Computed values

We ran r2SCAN on tetragonal Sc2MnRu5Si2 (P4/mbm) and found that its Sc 3d PDOS at E_F (states/eV/Sc atom) is 0.31, its Mn 3d PDOS at E_F (states/eV/Mn atom) is 0.41, its Ru 4d PDOS at E_F (states/eV/Ru atom) is 0.86 and its Si 3p PDOS at E_F (states/eV/Si atom) is 0.15.